Experiment gives BaPt5 (P6/mmm) a = 5.505, c = 4.337 Å (CaCu5 type, X-ray powder diffraction). BaPt<sub>5</sub> (space group P6/mmm) was studied in r2SCAN meta-GGA, where its a-axis lattice constant equals 5.583 Å and its c-axis length equals 4.314 Å.
A neutral vanadium vacancy (Vac<sub>V</sub>) in VW<sub>2</sub>N<sub>3</sub> (space group R32) (24-atom cell, from the pure elements) was studied in SevenNet-l3i5 (machine-learned potential), where its formation energy equals 1.21 eV.
Within MACE-MPA-0 (machine-learned potential), a neutral Al-on-Ru antisite in B2 RuAl (space group Pm-3m) (32-atom cell, Al-rich) is found to have a formation energy of -1.16 eV.
A (110)-oriented surface of Cs<sub>2</sub>MoTlF<sub>6</sub> (space group Fm-3m) (6.8 Å film) was studied in PET-OMat-S (machine-learned potential), where its surface formation energy equals 0.15 J/m^2.
Within DFT (PBEsol), GeSiCSn (space group R3m) is found to have a D(E) averaged from about 0.4 eV below to about 0.4 eV above E<sub>F</sub> of 0.069 states/eV per atom.
A neutral tantalum vacancy (V<sub>Ta</sub>) in L12 TaIr<sub>3</sub> (space group Pm-3m) (32-atom cell) was studied in r2SCAN meta-GGA, where its mean outward displacement of first-shell atoms from the defect site equals -0.014 Å and its largest host-atom relaxation distance equals 0.014 Å.
ScZnAlO4 (space group R3m) was studied in DFT-LDA, where its volume equals 11.0 Å³ per atom.
Within revPBE, defect chalcopyrite CdIn2Se4 (space group I-4) is found to have a heat of formation of -0.62 eV atom⁻¹.
An arsenic dopant on a silicon site (As<sub>Si</sub>) (site 3 of 3) in CoNi<sub>4</sub>Si<sub>10</sub> (space group I4/mmm) (10% As) was studied in DFT (PBE), where its a-axis lattice constant equals 3.859 Å, its c-axis length equals 27.51 Å, its mean distance between the dopant and its 10 nearest neighbours equals 2.636 Å and its relative change in volume per atom equals 3.020 %.
WAu<sub>7</sub> (space group Im-3m) was studied in WC (remark: doubtful), where its D(E) averaged from about 0.4 eV below to about 0.4 eV above E<sub>F</sub> equals 1.014 states/eV per atom.
A (110)-oriented surface of RuNiAl<sub>2</sub> (space group P4/mmm) (10.5 Å film) was studied in WC, where its D(E) averaged from about 0.2 eV below to about 0.2 eV above E<sub>F</sub> equals 0.556 states/eV per atom.
Within DFT-LDA, the (100) surface of Zn3S2Se (space group Imm2) (3.8 Å film) is found to have a calculated band gap of 2.63 eV.